Computed values

When polar orthorhombic (Pca21) ZrO2 with La on 12.5% of the cation sites and W on 6.25% of the cation sites (stress-free, one quasi-random Zr26La4W2O64 cell, uniform polarization reversal through the tetragonal structure) is calculated with r2SCAN+rVV10 (remark: the tetragonal structure is distorted), the volume per cation site (at the transition state) is 35.76 Å³ and the computed band gap (at the transition state) is 2.93 eV.

When polar Pca2₁ HfO₂ containing Ca on 6.25% of cation sites together with compensating O-site vacancies on 3.12% of O sites ((001) film at 0% biaxial strain, one quasi-random Hf30Ca2O62 cell, lowest unconstrained path found for polarization reversal in 32 formula units) is calculated with r2SCAN+rVV10, the volume per cation site (at the transition state) is 33.54 Å³ and the computed band gap (at the transition state) is 4.07 eV.

We ran r2SCAN+rVV10 on antipolar orthorhombic (Pbca) Hf0.75Zr0.25O2 with Ge on 6.25% of the cation sites (stress-free, one quasi-random Hf23Zr7Ge2O64 cell) and found that its volume per cation site is 32.72 Å³.

We ran r2SCAN+rVV10 on rs-GaN with 25 cation% Mg and 25 cation% Ge (stress-free, one quasi-random Ga24Mg12Ge12N48 cell) and found that its volume per cation site is 18.82 Å³.

When planar-constrained hexagonal h-GaN with 8.33% of the cations replaced by Fe (stress-free, one quasi-random Ga44Fe4N48 cell) is calculated with r2SCAN+rVV10, the volume per cation site is 22.20 Å³, the c/a ratio is 1.412 and the net spin moment of the cell (from a start with parallel spins) is 20 μB.

We ran r2SCAN+rVV10 on Pca2₁ HfO₂ with 12.5% Ti on the cation sites ((001) film at +2% biaxial strain, one quasi-random Hf28Ti4O64 cell, lowest unconstrained path found for polarization reversal in 32 formula units) and found that its volume per cation site (at the transition state) is 33.63 Å³ and its computed band gap (at the transition state) is 3.38 eV.

When Ge-doped tetragonal Hf₀.₇₅Zr₀.₂₅O₂ (P42/nmc) with 3.12% of the cation sites substituted (stress-free, one quasi-random Hf23Zr8GeO64 cell) is calculated with r2SCAN+rVV10, the volume per cation site is 33.06 Å³.

We ran r2SCAN+rVV10 on polar orthorhombic Hf₀.₅Zr₀.₅O₂ (space group Pca2_1) with 6.25% of the cations replaced by Sc and 3.12% of the anions replaced by Cl (stress-free, one quasi-random Hf15Zr15Sc2O62Cl2 cell, uniform polarization reversal through the tetragonal structure) (remark: the tetragonal structure is distorted) and found that its volume per cation site (at the transition state) is 34.63 Å³ and its computed band gap (at the transition state) is 4.31 eV.

When polar orthorhombic (Pca21) Hf0.5Zr0.5O2 with La on 6.25% of the cation sites and Ta on 6.25% of the cation sites ((001) film at -2% biaxial strain, one quasi-random Hf14Zr14La2Ta2O64 cell, lowest unconstrained path found for polarization reversal in 32 formula units) is calculated with r2SCAN+rVV10, the volume per cation site (at the transition state) is 33.24 Å³ and the computed band gap (at the transition state) is 4.28 eV.

We ran r2SCAN+rVV10 on the antipolar Pbca phase of Hf₀.₅Zr₀.₅O₂ with Sr substituted on 3.12% of the cation sites and 1.56% of the O sites vacant for charge compensation (clamped to the polar phase's (001) plane at -1% biaxial strain, in its own lowest orientation, one quasi-random Zr16Hf15SrO63 cell) and found that its volume per cation site is 33.29 Å³ and its mean in-plane stress (positive if tensile) is -3.1 GPa.

When polar Pca2₁ ZrO₂ containing Ga on 6.25% of cation sites together with compensating O-site vacancies on 1.56% of O sites (clamped to the polar phase's (111) plane at -1% biaxial strain, in its own lowest orientation, one quasi-random Zr30Ga2O63 cell) is calculated with r2SCAN+rVV10 (remark: the best-oriented polar phase is strongly distorted), the volume per cation site is 33.57 Å³, the mean polar displacement of the anions from their fluorite sites is 0.197 Å and the mean in-plane stress (positive if tensile) is -2.5 GPa.

We ran r2SCAN+rVV10 on polar orthorhombic ZrO₂ (space group Pca2_1) with 3.12% of the cations replaced by V and 1.56% of the anions replaced by N (stress-free, one quasi-random Zr31VO63N cell, uniform polarization reversal through the tetragonal structure) and found that its volume per cation site (at the transition state) is 33.97 Å³ and its computed band gap (at the transition state) is 2.45 eV.

We ran r2SCAN+rVV10 on calcium- and hafnium-codoped wurtzite AlN, with 8.33% and 8.33% of cation sites occupied, respectively ((0001) film at +1% biaxial strain, one quasi-random Al40Ca4Hf4N48 cell, lowest unconstrained path found for polarization reversal in 48 formula units) and found that its volume per cation site (at the transition state) is 22.84 Å³, its c/a ratio (at the transition state) is 1.558 and its computed band gap (at the transition state) is 3.07 eV.

We ran r2SCAN+rVV10 on titanium-doped ZrO₂, antipolar orthorhombic phase (Pbca), dopant concentration 12.5% of cation sites (clamped to the polar phase's (001) plane at 0% biaxial strain, in its own lowest orientation, one quasi-random Zr28Ti4O64 cell) and found that its volume per cation site is 32.88 Å³ and its mean in-plane stress (positive if tensile) is 0.2 GPa.

We ran r2SCAN+rVV10 on polar orthorhombic (Pca21) ZrO₂ with Ca on 3.12% of the cation sites and W on 3.12% of the cation sites (stress-free, one quasi-random Zr30CaWO64 cell, uniform polarization reversal with oxygen crossing the cation planes, through Pbcm) and found that its volume per cation site (at the transition state) is 33.15 Å³ and its computed band gap (at the transition state) is 2.86 eV.

We ran r2SCAN+rVV10 on strontium- and hafnium-codoped wurtzite AlN, with 12.5% and 12.5% of cation sites occupied, respectively (stress-free, one quasi-random Al36Sr6Hf6N48 cell, lowest unconstrained path found for polarization reversal in 48 formula units) and found that its volume per cation site (at the transition state) is 24.40 Å³, its c/a ratio (at the transition state) is 1.631 and its computed band gap (at the transition state) is 2.06 eV.

We ran r2SCAN+rVV10 on wurtzite-type ZnO containing Sc at 12.5% of cation sites and charge-balancing cation vacancies at 6.25% of cation sites (stress-free, one quasi-random Zn39Sc6O48 cell) and found that its volume per cation site is 23.66 Å³, its c/a ratio is 1.554 and its mean internal parameter u is 0.4046.

We ran r2SCAN+rVV10 on calcium- and silicon-codoped wurtzite Al₀.₆₇Sc₀.₃₃N, with 8.33% and 8.33% of cation sites occupied, respectively (stress-free, one quasi-random Al24Sc16Si4Ca4N48 cell, lowest unconstrained path found for polarization reversal in 48 formula units) and found that its volume per cation site (at the transition state) is 24.04 Å³, its c/a ratio (at the transition state) is 1.504 and its computed band gap (at the transition state) is 2.67 eV.

When antipolar orthorhombic (Pbca) Hf0.5Zr0.5O2 with Tb on 6.25% of the cation sites and compensating vacancies on 1.56% of the O sites (stress-free, one quasi-random Hf15Zr15Tb2O63 cell) is calculated with r2SCAN+rVV10, the volume per cation site is 33.68 Å³.

We ran r2SCAN+rVV10 on polar orthorhombic (Pca21) Hf0.5Zr0.5O2 with Pr on 12.5% of the cation sites and compensating vacancies on 3.12% of the O sites (stress-free, one quasi-random Hf14Zr14Pr4O62 cell) and found that its volume per cation site is 34.81 Å³ and its mean polar displacement of the anions from their fluorite sites is 0.244 Å.

We ran r2SCAN+rVV10 on zinc- and zirconium-codoped wurtzite Al₀.₇₅Sc₀.₂₅N, with 2.08% and 2.08% of cation sites occupied, respectively (stress-free, one quasi-random Al34Sc12ZrZnN48 cell, uniform polarization reversal through the layered hexagonal structure) and found that its volume per cation site (at the transition state) is 21.62 Å³, its c/a ratio (at the transition state) is 1.288 and its computed band gap (at the transition state) is 2.29 eV.

We ran r2SCAN+rVV10 on zinc- and zirconium-codoped wurtzite AlN, with 16.7% and 16.7% of cation sites occupied, respectively ((0001) film at -1% biaxial strain, one quasi-random Al32Zn8Zr8N48 cell, uniform polarization reversal through the layered hexagonal structure) and found that its volume per cation site (at the transition state) is 20.75 Å³, its c/a ratio (at the transition state) is 1.478 and its computed band gap (at the transition state) is 1.22 eV.

When polar Pca2₁ ZrO₂ containing Nd on 6.25% of cation sites together with compensating O-site vacancies on 1.56% of O sites ((001) film at -2% biaxial strain, one quasi-random Zr30Nd2O63 cell) is calculated with r2SCAN+rVV10, the volume per cation site is 33.55 Å³, the mean polar displacement of the anions from their fluorite sites is 0.291 Å and the mean in-plane stress (positive if tensile) is -8.9 GPa.

When Sc-doped Pbcn Hf₀.₇₅Zr₀.₂₅O₂ (12.5 cat.% Sc) with compensating O vacancies on 3.12% of O sites (stress-free, one quasi-random Hf21Zr7Sc4O62 cell) is calculated with r2SCAN+rVV10, the volume per cation site is 36.27 Å³.

When zinc blende Al0.75Sc0.25N with Ca on 4.17% of the cation sites and Si on 4.17% of the cation sites (stress-free, one quasi-random Al32Sc12Si2Ca2N48 cell) is calculated with r2SCAN+rVV10, the volume per cation site is 23.02 Å³.

When polar orthorhombic (Pca21) HfO₂ with La on 6.25% of the cation sites and P on 6.25% of the cation sites (stress-free, one quasi-random Hf28La2P2O64 cell) is calculated with r2SCAN+rVV10 (remark: the polar phase is strongly distorted), the volume per cation site is 34.31 Å³ and the mean polar displacement of the anions from their fluorite sites is 0.206 Å.

When polar orthorhombic (Pca21) ZrO2 with N on 3.12% of the anion sites and H on 3.12% of the anion sites (stress-free, Zr32O60N2H2 cell, uniform polarization reversal with oxygen crossing the cation planes, through Pbcm) is calculated with r2SCAN+rVV10, the volume per cation site (at the transition state) is 33.25 Å³ and the computed band gap (at the transition state) is 3.92 eV.

We ran r2SCAN+rVV10 on polar Pca2₁ Hf₀.₅Zr₀.₅O₂ containing Er on 6.25% of cation sites together with compensating O-site vacancies on 1.56% of O sites ((111) film at 0% biaxial strain, one quasi-random Hf15Zr15Er2O63 cell, uniform polarization reversal through the tetragonal structure) (remark: 4f levels left out) and found that its volume per cation site (at the transition state) is 33.74 Å³ and its computed band gap (at the transition state) is 4.21 eV.

When (Ca, Nb):HfO₂, antipolar orthorhombic Pbca, Ca/(all cations) = 3.12%, Nb/(all cations) = 6.25% (stress-free, one quasi-random Hf29Nb2CaO64 cell) is calculated with r2SCAN+rVV10, the volume per cation site is 32.89 Å³.

We ran r2SCAN+rVV10 on rock salt GaN with Sr on 4.17% of the cation sites and Ge on 4.17% of the cation sites (stress-free, one quasi-random Ga44Sr2Ge2N48 cell) and found that its volume per cation site is 19.36 Å³.

When polar orthorhombic (Pca21) Hf0.75Zr0.25O2 with Si on 3.12% of the cation sites (stress-free, one quasi-random Hf23Zr8SiO64 cell, uniform polarization reversal with oxygen crossing the cation planes, through Pbcm) is calculated with r2SCAN+rVV10, the volume per cation site (at the transition state) is 32.48 Å³ and the computed band gap (at the transition state) is 4.52 eV.

We ran r2SCAN+rVV10 on non-polar orthorhombic (Pbcn) ZrO2 with Ba on 6.25% of the cation sites and Nb on 12.5% of the cation sites (stress-free, one quasi-random Zr26Nb4Ba2O64 cell) and found that its volume per cation site is 36.74 Å³.